DFT results

Compound	Symmetry	System	Functional	Remark	Result
tetragonal PdCuZn₂	P4/mmm	-	r2SCAN	-	mean Bader basin volume (Pd) 16.8 Å³; mean Bader basin volume (Cu) 12.5 Å³; mean Bader basin volume (Zn) 11.9 Å³
ZrCoNi2	P4/mmm	-	r2SCAN	-	electrons per atom (filled shells, Zr 4d) 3.3; band centre from the Fermi level (filled shells, Zr 4d) -3.11 eV; electrons per atom (filled shells, Co 3d) 7.9; band centre from the Fermi level (filled shells, Co 3d) -1.85 eV; electrons per atom (filled shells, Ni 3d) 8.8; band centre from the Fermi level (filled shells, Ni 3d) -2.21 eV
tetragonal Tl₂CeO₂F₂	I4/mmm	-	r2SCAN	-	electron density of states mass 41 m_e; effective density of conduction states at 300 K 6.5e+21 per cm³; distance to the next conduction band 0.13 eV; hole mass 0.99 m_e; hole density of states mass 1.4 m_e; effective density of valence states at 300 K 4.1e+19 per cm³
tetragonal Mn₂Pt₉Ag	P4/mmm	-	r2SCAN	-	states at the Fermi level 0.82 per eV per atom
A15 Zr₃Sn	-	-	r2SCAN	metallic, and in good metals electrons carry most of the heat	bulk over shear modulus 2.20; longitudinal sound speed 4.84 km/s; transverse sound speed 2.58 km/s; mean sound speed 2.88 km/s; Debye temperature 304 K; minimum lattice thermal conductivity 0.70 W/(m K)
tetragonal CaFeBN	P4/nmm	-	r2SCAN	-	resistivity times mean free path along worst axis 39.1 ×10⁻¹⁶ Ω m²; spin polarisation of current -61 %
Ca5Ag4Au	P4/mmm	-	r2SCAN	-	states at the Fermi level 0.76 per eV per atom
monoclinic CaV₄O₆	P2₁/m	-	r²SCAN+U	-	mean Bader charge (Ca) 1.56 e; mean Bader charge (V) 1.70 e; mean Bader charge (O) -1.39 e
orthorhombic YNi₂B₆	Immm	-	r2SCAN	-	bulk modulus 224 GPa
monoclinic AuAlSe₂	P2₁/m	-	r²SCAN+rVV10	-	field gradient Vzz (Al) -2.18 ×10²¹ V/m²; field gradient's asymmetry (Al) 0.25; quadrupole coupling size (Al) 7.74 MHz; highest NQR line (Al) 2.29 MHz
monoclinic RbSrRuO₃	C2/m	-	r2SCAN	-	energy of formation -1.9 eV per atom
BaAg2In5	Immm	-	r2SCAN	-	interband ε2 (3 eV) 11; interband ε2 (5 eV) 2.8
tetragonal MoPt₁₂Ga₃	P4/mmm	-	r2SCAN	-	mean Bader basin volume (Mo) 12.0 Å³; mean Bader basin volume (Pt) 16.4 Å³; mean Bader basin volume (Ga) 10.5 Å³
monoclinic MgFe₂Mo₂O₈Cl₂	C2/m	-	r²SCAN+U	-	electrons per atom (filled shells, Fe 3d) 6.1; band centre from the valence band top (filled shells, Fe 3d) -3.43 eV; electrons per atom (filled shells, Mo 4d) 3.4; band centre from the valence band top (filled shells, Mo 4d) -5.51 eV; electrons per atom (filled shells, O 2p) 4.9; band centre from the valence band top (filled shells, O 2p) -3.98 eV
monoclinic NiIr₂	Cm	Ir-193 Moessbauer spectrometry	r2SCAN	-	mean isomer shift against Ir metal 0.41 mm/s
cubic Er₄NiGa₁₂	Im3̄m	-	r2SCAN	metallic, and in good metals electrons carry most of the heat	bulk over shear modulus 1.49; longitudinal sound speed 4.43 km/s; transverse sound speed 2.64 km/s; mean sound speed 2.92 km/s; Debye temperature 333 K; minimum lattice thermal conductivity 0.79 W/(m K)
trigonal RbPbTbBr₆	P3̄1c	-	HSE06	4f levels left out	calculated least direct gap 5.07 eV
orthorhombic NaLiFeCl₄	Imma	-	HSE06	-	calculated least direct gap 3.71 eV
monoclinic Ta₂NbSe₆	C2/m	-	r²SCAN+rVV10	-	states at the Fermi level 0.41 per eV per atom
tetragonal BaLaNiRuO₆	I4̄	-	HSE06	-	sizes of the largest moments within atomic spheres (Ni) 1.71 μB; sizes of the largest moments within atomic spheres (Ru) 1.63 μB; sizes of the largest moments within atomic spheres (O) 0.17 μB
cubic TaMnFeIr	F4̄3m	-	r2SCAN	-	energy of formation -0.4 eV per atom
tetragonal ScNbNi₄Al₂	P4/mmm	-	r2SCAN	-	quadrupole coupling size (Nb) 0.824 MHz; highest NQR line (Nb) 0.137 MHz; field gradient Vzz (Ni) 0.17 ×10²¹ V/m²; field gradient's asymmetry (Ni) 0.40; quadrupole coupling size (Ni) 0.670 MHz; highest NQR line (Ni) 0.344 MHz
La2Ag5Zn12	R-3m	-	r2SCAN	-	unscreened plasma energy of free electrons 4.12 eV; least unscreened plasma energy over polarisations 3.97 eV; lowest plasmon 11.19 eV; plasmonic quality −ε1/ε2 at 633 nm 0.51; sunlight absorbed by an opaque piece 29 %; daylight through a 10 nm film 23 %
triclinic TiOSCl₆	P1̄	-	r²SCAN+U+rVV10	-	electron mass (at 18° from [111]) 4.8 m_e; electron mass (at 17° from b) 7.2 m_e; electron mass (at 18° from [10−1]) 9.9 m_e